Al2GaSb3 (P3m1, #156), ordering with P3m1 symmetry, 17% of pairs unlike by GGA-PBEsol → relative energy E_rel (reference: P63mc ordering) -0.777 meV atom⁻¹
CaSrNI (P-3m1, #164), ordering with P3m1 symmetry, 50% of pairs unlike by GGA-PBEsol → relative energy E_rel (reference: P63mc ordering) 0.388 meV atom⁻¹
HfTiAsSb (P3m1), P3m1 order with 12% unlike pairs by HSE (remark: doubtful: it includes the strain energy of another functional's geometry) → relative energy E_rel (reference: P63mc ordering) -58.59 meV atom⁻¹
Co4NbTa (P-3m1, #164), ordering with P-3m1 symmetry, 38% of pairs unlike by HSE (remark: doubtful: it includes the strain energy of another functional's geometry) → relative energy E_rel (reference: P63mc ordering) 5.155 meV atom⁻¹
Ga2TeSe (P-3m1, #164), ordering with P-3m1 symmetry, 0% of pairs unlike by r²SCAN0 (remark: doubtful: it includes the strain energy of another functional's geometry) → relative energy E_rel (reference: P63mc ordering) 0.506 meV atom⁻¹
Ga4SbAs3 (Pm, #6) by HSE → relative energy E_rel (reference: P63mc ordering) 5.962 meV atom⁻¹
Ga2TeS (P3m1, #156), ordering with P3m1 symmetry, 17% of pairs unlike by MS-B86bl (remark: doubtful: it includes the strain energy of another functional's geometry) → relative energy E_rel (reference: P63mc ordering) -0.706 meV atom⁻¹